{"compound": "bare TiN(100)", "system": "surface Ti atom (bonded to 5 N, and to F of the adsorbate; 0.1 Å below the adsorbate-free surface's top heavy atom; one of 4 alike) beside intact adsorbed TaF5, coverage 0.86 per nm²", "method": "PBEsol ΔSCF on r2SCAN+rVV10 geometries", "remark": "its lab check passed, but had no case like this; its calibration, in a metal, may not carry over", "Ti 2p3/2 core-level binding energy (CLBE, Fermi-level reference, aligned to one measured peak) [eV]": 454.85}